DFT results

Q: What does r²SCAN give for monoclinic Ag1 F5 Si1 (C2/c, no. 15)?
A: The enthalpy of formation is -2.77 eV/atom.

Q: What does r²SCAN give for tetragonal Ca1 Cu4 La3 (P4/mmm, no. 123)?
A: The enthalpy of formation is -0.10 eV/atom.